amorphous In-Ga oxide (In:Ga = 1:1), O atom (of those within 4 Å) whose 1s level changes most at an O vacancy (charge 0) by r²SCAN with half a core hole (remark: such values missed their lab check; a learned potential made the glass; some sites may ionize in a larger cell; some sites aren't minima in HSE06; some sites include a lasting rearrangement of the glass) => site-averaged oxygen K-edge X-ray absorption onset for the 3 atoms bound to 2 indium and 2 gallium (taken at 0.25 Mb after 1 eV broadening and calibration to the experimental peak of ZnO) 531.32 eV, mean O K-edge absorption onset over the 3 sites bonded to 3 In (cross-section threshold 0.25 Mb, 1 eV broadening, calibrated to the measured ZnO peak) 531.20 eV, site-averaged oxygen K-edge X-ray absorption onset for the 3 atoms bound to 3 indium and 1 gallium (taken at 0.25 Mb after 1 eV broadening and calibration to the experimental peak of ZnO) 531.39 eV, site-averaged oxygen K-edge X-ray absorption onset for the 5 atoms bound to 1 indium and 2 gallium (taken at 0.25 Mb after 1 eV broadening and calibration to the experimental peak of ZnO) 532.07 eV, centre of gravity of the oxygen K-edge absorption spectrum over 528–548 eV, with 1 eV broadening and calibration to the measured peak of ZnO, averaged across 32 sites 538.71 eV, min E<sub>centroid</sub> across 32 sites for O K-edge XAS (528–548 eV, 1 eV broadening, calibrated on the measured ZnO peak) 538.01 eV
(-111)-oriented monoclinic ZrO<sub>2</sub> after surface hydroxylation (4.5 × 10¹⁴ OH/cm² in bridging sites), Cl atom (bonded to Zr of the surface; accepting 2 H bonds from O) of reacted SOCl2 (split into OS (on O and Zr), HCl (with H from the slab, on Zr) and Cl (on Zr)), coverage 0.75 per nm² by r²SCAN on r²SCAN+rVV10 geometries (remark: other products may be lower) => Bader atomic charge q(Cl) in the electronic ground state -0.73 e, Bader charge on core-ionised Cl, counting the hole's positive charge 0.02 e, screening electrons gained by the adsorbate with the core hole (Bader count, which overstates charge transfer) 0.23
bare Cu(111), surface Cu atom (bonded to 9 Cu, and to Al of the adsorbate; level with the adsorbate-free surface's top heavy atom; Cu-Cu 2.48 to 2.53 Å, Cu-adsorbate Al 2.52 Å; one of 2 alike) beside the adsorbed product of the step AlMe3 → AlMe2* + Me*, coverage 1.14 per nm² by RPBE ΔSCF on r²SCAN+rVV10 geometries (remark: its lab check passed, but had no case like this; the product may have lower forms) => Cu 2p3/2 core-level binding energy (CLBE, Fermi-level reference, aligned to one measured peak) 932.88 eV, ΔBE(Cu 2p3/2) vs. the substrate peak 0.07 eV
MFM capacitor at V = 0 (film: Pca21 ZrO<sub>2</sub> (001), both electrodes: Ir (110)), 8 cation planes thick, fcc Ir strained to fit the film, abrupt single-domain model, polarization counted from cubic fluorite, polarized from bottom to top, with one O moved from the film's outermost layer into the electrode at the top interface, one per 80 Å², neutral cell, planes counted from the interface that the polarization points away from by r²SCAN+rVV10 (remark: not checked against measurements; an electrode reconstructed; the defect may be spread over several sites) => band shift ΔE in cation layer 7 (defective minus pristine, Fermi levels aligned) -0.02 eV, band shift ΔE in cation layer 8 (defective minus pristine, Fermi levels aligned) 0.00 eV
the aqueous cleavage of the Sn-O bond of SnF3-OSn(OH)3 (a cluster model of SnO2) by HF, 3 further explicit waters, etchant at 1 mol/L, a path on which the metal first binds the new group by r²SCAN-D4/SMD//B3LYP-D4 (remark: this method missed its lab check; includes the metal's uptake of water; the metal may hold too few waters; forms with a further bridge, which can be much lower, were left out) => Gibbs free energy of association of the separated reactants into the reactant complex at 25 °C -147.9 kJ/mol, Gibbs free energy of the first transition state (Sn-F bond formation and H transfer) relative to the separated reactants at 25 °C -109.4 kJ/mol, Gibbs free energy of the intermediate (bond intact, new non-water ligand on the metal) relative to the separated reactants at 25 °C -189.5 kJ/mol, Gibbs energy at 25 °C of the second transition state, where the tin–oxygen bond breaks, referenced to infinitely separated reactants -118.8 kJ/mol, Gibbs free energy of the product complex relative to the separated reactants at 25 °C -159.5 kJ/mol
gas-phase reaction Mo(MeCp)(CO)(NO) + Si(OH)(CH3)(OSiH3)2 → MoH(OSi(CH3)(OSiH3)2)(MeCp)(CO)(NO), second reactant: a molecular model of a silanol beside a methyl; surface modeled: a low-k organosilicate by ωB97X-D3(BJ) => Hirshfeld atomic charge on molybdenum in reactant 1 0.43 e, length of the reacting H–O bond in the second reactant 0.96 angstrom, Mayer's bond order for the reacting hydrogen-oxygen bond in the second-listed reactant 0.93
second reaction intermediate of Sn-O bond breaking in the wet etching of SnO<sub>2</sub> by aqueous HF<sub>2</sub>⁻ (cluster model Sn(OH)<sub>3</sub>-OSn(OH)<sub>3</sub>), 4 further explicit waters, etchant at 1 mol/L, a path on which the metal first binds the new group; at this point: with the bond whole and a new group other than water on the metal by B3LYP-D4/C-PCM => Sn–O(leaving group) distance 2.149 angstrom
Si<sub>4</sub>O<sub>5</sub>N<sub>2</sub> on (001)-oriented Si, Si dangling bond (backed by three Si, a model of the Pb1 centre) with Sb in place of the Si near the interface, 1.1 Å into the Si from interface 2 by r2SCAN meta-GGA (remark: one site in one model; not checked against measurements) => passivation reaction energy (negative if exothermic) exchanging atoms with rhombohedral Sb and Si (Fermi level at mid-gap of Si) -0.65 eV
rutile SnO<sub>2</sub>(110) hydroxylated to 4.7 terminal OH and 4.7 bridging OH per nm², O atom (in CHO2; bonded to C, and to Sn of the surface) of the adsorbed product of the step OH* + HCOOH → O2CH* + H2O, coverage 0.78 per nm² by HSE06 ΔSCF on r²SCAN+rVV10 geometries (remark: not checked against measurements; the product may have lower forms) => chemical shift ΔE<sub>b</sub> of the oxygen 1s binding energy relative to oxygen bonded to carbon in HCOOH vapour -1.46 eV
interstitial O in non-crystalline In-Zn oxide of metal ratio In:Zn = 1:3, at a site where it rests at charge 0 as a peroxide ion, with O bonded to Zn at 1.94 Å, Zn at 2.08 Å, Zn at 2.15 Å, and O bonded to Zn at 1.99 Å, Zn at 2.14 Å, Zn at 2.29 Å by HSE06 (relaxed in HSE06) (remark: a learned potential made the glass; not checked against measurements, and a related check on crystals missed; the RPA puts such levels lower in energy; one site in one model; includes a lasting rearrangement of the glass) => (-2/0) CTL below the CBM 0.58 eV
interstitial H in non-crystalline In-Y oxide of metal ratio In:Y = 5:1, charge -1, as a hydroxyl whose O is bonded to In at 2.18 Å, In at 2.36 Å, In at 2.36 Å, with the next O 2.64 Å from H by r2SCAN meta-GGA (remark: a learned potential made the glass; this method's wavenumbers just missed their lab check) => harmonic O-H stretching frequency 3643 cm^-1, O–H bond length 0.972 angstrom, Q<sub>B</sub>(H) 0.57 e
bare (111) face of Cu<sub>2</sub>O, surface Cu atom (bonded to O, and to N of the adsorbate; 0.3 Å below the adsorbate-free surface's top heavy atom) beside intact adsorbed SiMe2(NMe2)2, coverage 0.81 per nm² by r²SCAN on r²SCAN+rVV10 geometries (remark: another termination may be more stable; the surface is metastable, as it has a lower form) => Bader atomic charge q(Cu) in the electronic ground state 0.53 e, Bader charge on core-ionised Cu, counting the hole's positive charge 1.10 e
N<sub>2</sub>H<sub>4</sub>(ads) → NH<sub>2</sub>NH(ads) + H(ads) on chd-precovered (1.3 nm⁻²) Ru(0001), 1.59 nm² cell, chd: 1,3-cyclohexadiene by harmonic transition-state theory on rev-vdW-DF2 (remark: this method missed its lab check on clean surfaces' barriers; the search may have missed a lower arrangement of the layer) => 200 °C forward rate constant, log10(k/s⁻¹) 7.5, 300 °C forward rate constant, log10(k/s⁻¹) 8.6, 400 °C forward rate constant, log10(k/s⁻¹) 9.3, log10 of the backward rate constant in site⁻¹ s⁻¹ at 300 °C and unit coverages 0.6
Sn<sub>5</sub>Cu<sub>6</sub> (C2/c), η′-phase structure, axes b < c < a, β = 98°, in shear on (100) along [010], other stresses relaxed by DFT (PBEsol) (remark: the same calculation in r2SCAN missed its lab check; earlier instabilities weren't tested) => ideal shear strength τ<sub>max</sub> (first peak of true stress vs. strain) 6.19 GPa
sphalerite ZnSe, Si dopant on a Zn site (Si<sub>Zn</sub>), charge +2, no free-carrier scattering, 1e20 defects/cm³ by PBEsol (partly with r²SCAN force constants) + T-matrix and Boltzmann transport (remark: the same calculation in r2SCAN missed its lab check on dopants that give free carriers; the defect's scattering is probably a little low) => mode-averaged phonon-defect scattering rate at ν = 0.5 THz 0.031 ns⁻¹, mode-averaged phonon-defect scattering rate at ν = 1 THz 0.63 ns⁻¹, mode-averaged phonon-defect scattering rate at ν = 1.5 THz 12 ns⁻¹, mode-averaged phonon-defect scattering rate at ν = 2 THz 65 ns⁻¹, mode-averaged phonon-defect scattering rate at ν = 3 THz 55 ns⁻¹
Co (P6<sub>3</sub>/mmc), under a constant hydrostatic pressure of 8 GPa, in shear on (0001) along [1-100], other stresses relaxed, stress and strain counted from the hydrostatic state by DFT (PBEsol) => ε<sub>⊥</sub> (normal to the slip plane) at shear strain γ = 14% 0.6 %
HfN (Fm-3m), C at a vacancy trap on the N sublattice, C next to 6 Hf by r2SCAN meta-GGA => shortest C-Hf interatomic distance 2.24 angstrom, off-center displacement of C from the vacancy at the nearest ideal N site 0.00 angstrom
wurtzite GaN (P63mc), Cd on Ga's site next to interstitial F, charge -1, spin 1/2, about C1 symmetry, nucleus: F with 3 Ga at 1.99 to 2.17 Å, 1 N at 2.24 Å and 1 Cd at 2.37 Å, part of the defect, 2.24 Å from the atom with the most spin by HSE06 hybrid DFT (remark: in a test radical the isotropic part was over 25% off the all-electron value) => a<sub>iso</sub>(¹⁹F) 98.8 MHz, anisotropic ¹⁹F hyperfine constant b (A∥ = a + 2b) 95.3 MHz
gas-phase reaction LaCp2(iBu) → LaCp2 + iBu by a collision-limit estimate on PBE0-D3(BJ) (remark: not checked against measurements) => upper-limit estimate of log10(k<sub>∞</sub> / s⁻¹) at T = 200 °C -7.2, upper-limit estimate of log10(k<sub>∞</sub> / s⁻¹) at T = 300 °C -2.4, upper-limit estimate of log10(k<sub>∞</sub> / s⁻¹) at T = 400 °C 1.1
O diffusion along the coincidence interface of Mo(110) with two sheets of graphene, matched at 16:22 surface cells, rotated by 6.2°, graphene strained by -0.1% and -2.6% by RPBE+D4 (remark: the same calculation in r2SCAN missed its lab check; an idealized interface; its electronic state is unsure; its dispersion energy is unsure) => migration activation energy E<sub>m</sub> of the O interstitial along [-111] 1.43 eV, migration activation energy E<sub>m</sub> of the O interstitial along [1-12] 1.43 eV
TiI4 adsorbed on Al-terminated Al3Ti(110) precovered with 6.4 I per nm², 1.4 nm² cell by r²SCAN+rVV10//rev-vdW-DF2 (remark: the same calculation in rev-vdW-DF2 missed its lab check on clean surfaces; may include the slab's own magnetism; the layer has a lower arrangement that the search missed; it binds differently on the clean surface) => ΔΔE_ads vs. clean surface (positive = weaker binding) 2.02 eV
amorphous oxide of In and Ga in the atomic ratio 1:5, In atom (bonded to 5 O; 3.66 Å from the defect) at an O vacancy (charge +2; the missing O was bonded to 1 In and 2 Ga; nearest metals Ga at 1.9 Å, In at 2.2 Å, Ga at 2.3 Å, Ga at 3.2 Å and Ga at 3.3 Å) by HSE06 on r²SCAN geometries (remark: such values missed their lab check, which had only other elements; a learned potential made the glass) => QCC C_Q for In-115 222 MHz
gas-phase formation of WH(CH<sub>3</sub>)<sub>5</sub> and AlH<sub>2</sub>(CH<sub>3</sub>) from W(CH<sub>3</sub>)<sub>6</sub> and AlH<sub>3</sub> via ligand exchange by ωB97X-D3(BJ) => reaction entropy change ΔS at 298 K and a pressure of 1 bar 42.9 J/(mol K), ΣZPE(products) − ΣZPE(reactants) 1.0 kJ/mol
diamond (C), C–C defect pair (C<sub>i</sub>–C<sub>i</sub>), charge 0, C1 symmetry, local vibrational mode: the 3rd highest of 5 found about its light atoms, mostly of atoms other than the defect's C and C by PBEsol at r²SCAN's lattice (remark: the defect has a further local mode, which wasn't calculated) => harmonic frequency 1711 cm^-1
clean Si(111)-2x2, adatom model, reaction B(CH3)3(g) → B(CH3)2* + CH3* (dissociative adsorption; B(CH3)2 goes to the Si rest atom and CH3 to the Si adatom) at an adatom and the nearest rest atom (bare Si and bare Si), 1.54 nm² cell by transition-state theory on rev-vdW-DF2//r²SCAN+rVV10 (remark: r2SCAN+rVV10 missed its lab check on barriers) => log10 of the surface reaction rate constant in s⁻¹, starting from the adsorbed state, at 400 °C 6.5, log10 of the surface reaction rate constant in s⁻¹, starting from the adsorbed state, at 600 °C 8.0, log10 of the surface reaction rate constant in s⁻¹, starting from the adsorbed state, at 800 °C 8.9, log10 of the surface reaction rate constant in s⁻¹, starting from the adsorbed state, at 1000 °C 9.6
wurtzite ZnO(10-10) fluorinated to 11.9 F/nm², C atom (bonded to 3 H and Si; one of 2 alike) of intact adsorbed SiMe2(NMe2)2, coverage 0.75 per nm² by r²SCAN ΔSCF on r²SCAN+rVV10 geometries (remark: its lab check passed, but had no case like this; the surface is metastable, as it has a lower form; a bond of the surface opens) => BE(C 1s) relative to E<sub>vac</sub> of the surface prior to adsorption (single-line experimental calibration) 290.98 eV
bare Pt(111), O atom (in C6H5CoO; bonded to C) of the adsorbed product of the step CoCp(CO)2 → Co(C5H5)(CO)* + CO*, coverage 0.94 per nm² by r²SCAN on r²SCAN+rVV10 geometries (remark: not fully relaxed in its magnetic state; the product may have lower forms) => Bader atomic charge q(O) in the electronic ground state -1.14 e, Bader charge on core-ionised O, counting the hole's positive charge -0.73 e, screening electrons gained by the adsorbate with the core hole (Bader count, which overstates charge transfer) 0.87
polar orthorhombic (Pca21) ZrO2 with Ca on 6.25% of the cation sites and Ta on 12.5% of the cation sites, stress-free, one quasi-random Zr26Ta4Ca2O64 cell by r²SCAN+rVV10 => average Bader charge of Ta 3.03 e, average Bader charge of Zr 2.69 e, average Bader charge of Ca 1.58 e, average Bader charge of O -1.33 e
amorphous oxide of In and Zn in the atomic ratio 2:1, O atom (bonded to 3 In and 1 Zn; 3.92 Å from the defect) at interstitial H (charge +1; as a hydroxyl; nearest metals Zn at 2.4 Å, In at 2.6 Å, In at 2.7 Å, In at 2.7 Å and Zn at 3.0 Å) by HSE06 on r²SCAN geometries (remark: such values missed their lab check; a learned potential made the glass; includes a lasting rearrangement of the glass) => ¹⁷O NMR quadrupolar coupling parameter C_Q 2.21 MHz
clean α-Al<sub>2</sub>O<sub>3</sub>(0001) surface, ordered monolayer of the thiol C18H38S (R-SH → RS* + H*, R = octadecyl, H* on a surface anion), 3.41 molecules per nm², 2 per cell by rev-vdW-DF2 (remark: this kind of calculation missed its lab check; such changes were mostly too negative) => surface-dipole contribution to the work function change on coating (vacuum-level step, no band bending) 0.98 eV
a-SiC:H (42 at.% H, Si<sub>40</sub>C<sub>44</sub>H<sub>60</sub>), reaction Si-C + HCl → Si-Cl + H-C of one molecule with one Si-C bond, at one 1.89 Å bond picked for a low product, with the attacked Si bonded to 4 C, and the leaving C to 1 H and 3 Si at angles of 84°, 113° and 116° to the bond by PBE0-D3(BJ) on r²SCAN+rVV10 geometries (remark: the same calculation in r2SCAN+rVV10 missed its lab check on reaction energies; the glass is a bond-switching model) => ΔE<sub>rxn</sub> (vs. free molecule + empty glass, negative = favourable) -1.68 eV
gas-phase protonolysis SiH<sub>3</sub>N(CH<sub>3</sub>)<sub>2</sub> + CH<sub>3</sub>CH<sub>2</sub>OH → SiH<sub>2</sub>(N(CH<sub>3</sub>)<sub>2</sub>)(OCH<sub>2</sub>CH<sub>3</sub>) + H<sub>2</sub> by PW6B95-D3(BJ)//ωB97X-D3(BJ) => ΔH of reaction at 298 K -104.9 kJ/mol